dissociation of adsorbed SiCl2CH2CHCH2 into adsorbed SiClCH2CHCH2 and Cl on the Ni/Si-terminated NiSi(111) surface; optB88-vdW//rev-vdW-DF2 (remark: the same calculation in rev-vdW-DF2 missed its lab check); activation barrier from the adsorbed reactant 0.19 eV
*CH2C(O)N → *CH2CN + *O over Cu(111); RPBE//rev-vdW-DF2; activation barrier from the adsorbed reactant 0.93 eV